Calculated properties

1. tetragonal BaAgS2 (P4/mmm): r2SCAN+rVV10 EFG Vzz (S) 18.2 ×10²¹ V/m², ηQ(S) 0.11, modulus of the sulfur nuclear quadrupole coupling e²Qq/h 30.5 MHz, highest-frequency S NQR line 15.3 MHz
2. orthorhombic Fe14CoZn (Cmmm): r²SCAN EFG Vzz (Co) 3.21 ×10²¹ V/m², ηQ(Co) 0.22, modulus of the cobalt nuclear quadrupole coupling e²Qq/h 32.6 MHz, highest-frequency Co NQR line 6.94 MHz, EFG Vzz (Zn) 1.11 ×10²¹ V/m², ηQ(Zn) 0.35
3. Tl2FeCrF6 (I4/mmm): r2SCAN+U EFG Vzz (Tl) 1.90 ×10²¹ V/m², ηQ(Tl) 0.00, EFG Vzz (Fe) 14.7 ×10²¹ V/m², ηQ(Fe) 0.00, EFG Vzz (Cr) -3.62 ×10²¹ V/m², ηQ(Cr) 0.00
4. tetragonal BaRu2Sb2 (I4/mmm): r2SCAN+rVV10 EFG Vzz (Ba) -10.1 ×10²¹ V/m², ηQ(Ba) 0.00, modulus of the barium nuclear quadrupole coupling e²Qq/h 57.6 MHz, highest-frequency Ba NQR line 28.8 MHz, EFG Vzz (Ru) 0.81 ×10²¹ V/m², ηQ(Ru) 0.00
5. orthorhombic CaGaAl2 (Pnma): r²SCAN EFG Vzz (Ca) -0.35 ×10²¹ V/m², ηQ(Ca) 0.35, modulus of the calcium nuclear quadrupole coupling e²Qq/h 0.350 MHz, highest-frequency Ca NQR line 0.074 MHz, EFG Vzz (Ga) -2.74 ×10²¹ V/m², ηQ(Ga) 0.24
6. orthorhombic Mg2ZnSnF8 (Cmmm): r²SCAN EFG Vzz (Mg) 1.26 ×10²¹ V/m², ηQ(Mg) 0.53, modulus of the magnesium nuclear quadrupole coupling e²Qq/h 6.07 MHz, highest-frequency Mg NQR line 1.73 MHz, EFG Vzz (Zn) 2.28 ×10²¹ V/m², ηQ(Zn) 0.87
7. rhombohedral NaCeIn2I6 (R3): r2SCAN+U EFG Vzz (Na) 0.106 ×10²¹ V/m², ηQ(Na) 0.00, modulus of the sodium nuclear quadrupole coupling e²Qq/h 0.267 MHz, highest-frequency Na NQR line 0.134 MHz
8. monoclinic ZrAs8O18 (C2/c): r²SCAN EFG Vzz (Zr) -5.35 ×10²¹ V/m², ηQ(Zr) 0.11, modulus of the zirconium nuclear quadrupole coupling e²Qq/h 22.8 MHz, highest-frequency Zr NQR line 6.81 MHz